Simulation summary

Zn_Hf point defect close to the interface of amorphous HfO₂ on amorphous InGaZnO₄ (at a depth of 0.5 Å in amorphous HfO₂ from interface 2, 8-fold coordinated by O) was studied in TASK (remark: one site in one model; a metastable level in HSE06; the glass itself may hold the carrier; the same calculation in HSE06 missed its lab check), where its (-1/-2) charge transition level above the VBM of amorphous InGaZnO₄ equals 0.74 eV.
Within HSE06, C replacing O, plus added H, near the interface of an amorphous SiO₂ layer on amorphous InGaZnO₄ (6.7 angstroms inside the InGaZnO₄ (amorphous) from interface 2) (remark: one site in one model; one charge is only metastable; the glass itself may hold the carrier; the passivant doesn't stay bonded at the defect; includes a wider rearrangement of the stack; an unsure charge correction; this method missed its lab check) is found to have a (+5/+4) charge transition level above the VBM of amorphous InGaZnO₄ of 3.04 eV.